compound	system	method	remark	result
Mo(110)-(2×1)-O (θ = 1/2, 3-fold hollow sites)	C atom (in C4H9S; bonded to 3 H and C) of reacted BuSH (split into C4H9S (on Mo) and H (on Mo)), adsorbed at an areal density of 0.89/nm²	r2SCAN ΔSCF on r2SCAN+rVV10 geometries	not checked against measurements; other products may be lower; the hole is probably overscreened in this small cell	core-level C 1s binding-energy shift (relative to C bonded to 3 H and C in gaseous BuSH, after adding the adsorbate-free surface's work function) -0.86 eV; final-state (screening) part of the C 1s shift (relative to C bonded to 3 H and C in gaseous BuSH, after adding the adsorbate-free surface's work function) -1.39 eV
SiO₂(101) (α-cristobalite, single SiOH: 4.9 nm⁻²)	C atom (in C4H13N2Sn; bonded to 3 H and N; one of 4 alike) of the adsorbed product of the step O-Sn(NMe2)3* → O-SnH(NMe2)2* + MeN=CH2 (earlier: Sn(NMe2)4 binds at O-H and loses NMe2 as HNMe2), adsorbed at an areal density of 0.61/nm²	PBEsol ΔSCF on r2SCAN+rVV10 geometries	not checked against measurements; the product may have lower forms	C 1s XPS peak shift in binding energy, referenced to the C site bonded to 3 H and N in the gas-phase TDMASn precursor 0.62 eV
amorphous InGaZnO₄ with 6.9 OH groups/nm²	C atom (bonded to 3 H and N; one of 8 alike) of intact adsorbed Sn(NMe2)4, adsorbed at an areal density of 0.86/nm²	HSE06 ΔSCF on r2SCAN+rVV10 geometries	not checked against measurements; one small patch, and a learned potential made the glass; the surface is metastable, as it has a lower form; at best metastable, as a reacted form is lower	C 1s XPS peak shift in binding energy, referenced to the C site bonded to 3 H and N in the gas-phase TDMASn precursor -0.35 eV
clean α-Al₂O₃(0001) slab	C atom (bonded to 3 H and C) of intact adsorbed EtSH, adsorbed at an areal density of 0.73/nm²	r2SCAN ΔSCF on r2SCAN+rVV10 geometries	not checked against measurements	binding-energy shift of the C 1s photoelectron peak relative to C attached to 3 H and one C in gaseous ethanethiol -0.34 eV; initial-state part of the C 1s shift (relative to C bonded to 3 H and C in gaseous EtSH) 0.59 eV; final-state (screening) part of the C 1s shift (relative to C bonded to 3 H and C in gaseous EtSH) -0.93 eV
AlN(101̄0) with coadsorbed NH₂ and H, one on each first-layer Al and N atom, respectively	C atom (in CH3AlCl; bonded to 3 H and Al) of the adsorbed product of the step N-H* + AlMe2Cl → N-AlMeCl* + CH4, adsorbed at an areal density of 1.08/nm²	HSE06 ΔSCF on r2SCAN+rVV10 geometries	not checked against measurements; the product may have lower forms	C 1s CLS (reference: C bonded to 3 H and Al in AlMe2Cl gas) -2.05 eV
bare Ir(111) surface	C atom (in C2H5Zn; bonded to 2 H, C and Zn) of reacted ZnEt2 (split into C2H5Zn (on Ir) and C2H5 (on Ir)), adsorbed at an areal density of 0.98/nm²	r2SCAN ΔSCF on r2SCAN+rVV10 geometries	not checked against measurements; other products may be lower	core-level C 1s binding-energy shift (relative to C bonded to 2 H, C and Zn in gaseous ZnEt2, after adding the adsorbate-free surface's work function) -1.17 eV; initial-state part of the C 1s shift (relative to C bonded to 2 H, C and Zn in gaseous ZnEt2, after adding the adsorbate-free surface's work function) 1.00 eV; final-state (screening) part of the C 1s shift (relative to C bonded to 2 H, C and Zn in gaseous ZnEt2, after adding the adsorbate-free surface's work function) -2.17 eV
bare W(110) surface	C atom (in C2H4O; bonded to O and C, and to 3 W of the surface) of reacted acetic acid (split into C2H4O (on W) and O (on W)), adsorbed at an areal density of 0.88/nm²	PBEsol ΔSCF on r2SCAN+rVV10 geometries	not checked against measurements; other products may be lower	vacuum-referenced C 1s binding-energy shift (work function of the adsorbate-free surface added) vs. gas-phase AcOH (C bonded to 2 O and C) -5.25 eV
hydroxyl-covered monoclinic ZrO₂(1̄11) with a bridging OH density of 4.5 × 10¹⁴ cm⁻²	C atom (bonded to H, N and C; one of 2 alike) of intact adsorbed pyridine, adsorbed at an areal density of 0.75/nm²	r2SCAN ΔSCF on r2SCAN+rVV10 geometries	not checked against measurements	core-level C 1s binding-energy shift (relative to C bonded to H, N and C in gaseous pyridine) -0.62 eV; initial-state part of the C 1s shift (relative to C bonded to H, N and C in gaseous pyridine) 0.62 eV; final-state (screening) part of the C 1s shift (relative to C bonded to H, N and C in gaseous pyridine) -1.24 eV